## rock-salt MgO, substitutional Ti impurity at the Mg site, charge +1, spin 1/2, about D4h symmetry, nucleus: Mg with 6 O at 2.08 to 2.13 Å, 3.0 Å from the atom with the most spin, mean of 4 alike
PBEsol on HSE06 geometries results
²⁵Mg nuclear quadrupole coupling constant: -0.77 MHz
site spin magnetisation (Voronoi-cell integration): 0.004 electrons

## monoclinic ZrO<sub>2</sub>, Mg–N complex (Mg<sub>Zr</sub>–N<sub>O</sub>), charge 0, spin 1/2, on the O site with 3 Zr at a mean 2.09 Å, about C1 symmetry, nucleus: Mg with 6 O at 2.01 to 2.30 Å and 1 N at 2.39 Å, part of the defect, 2.39 Å from the atom with the most spin
r2SCAN on HSE06 geometries results
²⁵Mg nuclear quadrupole coupling constant: 5.32 MHz
site spin magnetisation (Voronoi-cell integration): 0.011 electrons